Simulation summary

HSE06 (relaxed in HSE06) run on single H trapped at an O vacancy in amorphous In–Ga–O with an In:Ga cation ratio of 1:2, EF − E_CBM = 0, vs. ½O2 and ½H2 (remark: a learned potential made the glass; not checked against measurements) finished: formation energy spread (1σ) over sites at charge +1 = 0.36 eV